At the DFT-PBEsol level, CoMoVTi (space group P4mm) shows a density of electronic states g(E) within roughly 0.4 eV on either side of the Fermi level of 1.007 states/eV per atom.
At the DFT-r2SCAN level, the Cd_{Ga} defect in GaAg3Ca3 (space group P-1) (1 in 4) shows a substitution energy of 0.3 eV.
According to BEEF-vdW, the (110) surface of RuPt (space group P4/nmm) (7.6 Å film) has a computed E_g of 0.0 eV.
According to rVV10, USb2O6 (space group C2/m) has a computed largest energy gap near the Fermi level of 1.341 eV and a computed ε(lowest unoccupied) − ε(highest occupied) of 1.341 eV.
According to HISS, an atomically thin sheet of Ga2Fe2S5 (space group P6_3/mmc) (1 layer) (remark: not the ground state) has a largest single-site spin moment (m_max) of 3.652 Bohr magnetons.
According to DFT-PBEsol, the Sn_{In} defect in Cu3Au-type InNi3 (1 in 8) has a substitution energy of -0.6 eV.
In the lab, Pd3Mn (tetragonal, I4/mmm) shows an ordered moment of 4.1 μB (for Mn, 77 K). At the HISS level, L12 Pd3Mn shows a density of electronic states g(E) within roughly 0.2 eV on either side of the Fermi level of 0.482 states/eV per atom, a spin polarization near E_F of -61.24 % and a largest single-site spin moment (m_max) of 4.479 Bohr magnetons.
According to r²SCAN+rVV10, Co2Sc (10-10) (space group P6_3/mmc) (4.1 Å film) (remark: doubtful) has a density of electronic states g(E) within roughly 0.2 eV on either side of the Fermi level of 0.570 states/eV per atom.
At the DFT-PBEsol level, In5Ag (space group P4/mmm) shows a density of electronic states g(E) within roughly 0.2 eV on either side of the Fermi level of 0.387 states/eV per atom, an elastic constant C11 of 60.26 GPa, an elastic constant C12 of 36.44 GPa, an elastic constant C13 of 52.77 GPa, an elastic constant C33 of 43.72 GPa and an elastic constant C44 of -5.87 GPa.
At the MVS level, HfTiNbPd (space group P4mm) shows a density of electronic states g(E) within roughly 0.2 eV on either side of the Fermi level of 0.857 states/eV per atom and an average electron speed at the Fermi level of 4.051 10⁵ m/s.
According to mTASK, AlTlPo2 (101) (space group I4/mcm) (5.4 Å film) has an E_vac − E_VBM of 4.7 eV.
According to r²SCAN+D3(BJ), a sheet of VOF3 (space group Cmc21) (2 layers) has a computed E_g^dir of 3.561 eV.
At the PET-MAD-S 1.6 (machine-learned potential) level, the Ba_{Fr} defect in Pd3Fr2Te4 (space group Fmmm) (1 in 8) shows a substitution energy of -1.0 eV.
At the DFT-r2SCAN level, BaPdGa (space group P63/mmc) shows a formation energy per atom of -0.6 eV per atom.
At the DFT-r2SCAN level, Sn4In2CuPd (space group P2/m) shows a computed E_g of 0.0 eV.
At the SevenNet-l3i5 (machine-learned potential) level, the (110) surface of Ru2CoNi2Al5 (space group P4/mmm) (6.2 Å film) shows a surface energy γ of 1.9 J m-2.
At the rVV10 level, GaSe2 (space group P-1) (remark: doubtful: it relaxed to a cell whose proportions differ from the given one's by over 8%) shows an atomic volume of 26 Å³ per atom.
According to DFT-PBEsol, FeRuSrGe2 (space group I-4m2) has a magnetization M of 0.3 μB per atom.
According to DFT-HSE06, Ge substituting for Si (3-fold site) in Hf3Ni2Si4 (space group C2/m) (1 in 12) has a density of electronic states g(E) within roughly 0.4 eV on either side of the Fermi level of 0.272 states/eV per atom.
At the HISS+SOC level, the Ta_{Ru} defect in Ru2B3 (space group P6_3/mmc) (1 in 16) shows a density of electronic states g(E) within roughly 0.4 eV on either side of the Fermi level of 0.147 states/eV per atom.
At the BEEF-vdW level, a neutral vanadium antisite on the magnesium site (site 2 of 3) in VMg3O4 (space group P2/c) (32-atom cell) shows a total spin magnetic moment of the cell of 3 Bohr magnetons and a largest single-site spin moment (m_max) of 2.471 Bohr magnetons.
According to DFT-HSE06, vanadium on the silicon site in orthorhombic barium metasilicate (1 in 8) has a lattice parameter a of 4.572 Å, a lattice constant b of 5.640 Å, a c-axis lattice parameter of 12.64 Å, an average of the 4 shortest interatomic distances from the doping site of 1.786 Å and a volumetric strain based on volume per atom of 0.688 %.
According to HSEsol, Pd2Co3Fe (11-20) (space group P3m1) (3.9 Å film) has a magnetization M of 1.7 μB per atom.
At the DFT-PBEsol level, Ir8Ti (110) (space group I4/mmm) (17.2 Å film) shows a work function of 5.4 eV.
At the DFT-HSE06 level, the P_{Ge} defect (site 6 of 8) in SnSi3Ge4 (space group Pm) (1 in 16) shows a computed largest energy gap near the Fermi level of 0.240 eV and a computed ε(lowest unoccupied) − ε(highest occupied) of 0.000 eV.
According to BEEF-vdW, lead orthogermanate (space group Fddd) has an electron band mass of 0.57 m₀.
According to DFT-r2SCAN, TiZr2N2 (100) (space group C2/m) (9.2 Å film) has a ⟨d_NN⟩ of 2.078 Å, a height difference between the highest and lowest nuclei in the film of 7.686 Å and a shortest nearest-neighbor distance of 1.974 Å.
At the DFT-HSE06 level, the Ca_{K} defect (9-fold site) in InKBr3 (space group P-3) (1 in 8) shows a computed largest energy gap near the Fermi level of 2.042 eV, a computed ε(lowest unoccupied) − ε(highest occupied) of 0.651 eV, a total spin magnetic moment of the cell of 1 Bohr magnetons and a largest single-site spin moment (m_max) of 0.224 Bohr magnetons.
According to DFT-r2SCAN, In4Cu4Se7S (space group Imm2) has an atomic volume of 24 Å³ per atom.
At the DFT-HSE06 level, Ge2ZrF8 (space group C2/m) shows a computed largest energy gap near the Fermi level of 5.648 eV and a computed ε(lowest unoccupied) − ε(highest occupied) of 5.648 eV.
According to PET-MAD-S 1.6 (machine-learned potential), the Cl_{S} defect (site 5 of 5) in Sn4S5SeTe2 (space group Pm) (1 in 10) (remark: doubtful: it includes the strain energy of another functional's geometry) has a substitution energy of -0.5 eV.
According to DFT-PBEsol, CrCu2SiSe4 (space group Fmm2) has a magnetization M of 0.5 μB per atom.